Calculated properties

r²SCAN + one-dimensional multiphonon theory with HSE06 coupling gives a carbon interstitial in monoclinic HfO2 (space group #14) (net spin 1 μB at charge +1 and 0 μB at charge 0) (remark: the host also self-traps holes; such values missed their lab check badly, and real capture can be far faster) a σ_p (direct multiphonon, 300 K, q = 0) of 2.8e-19 cm².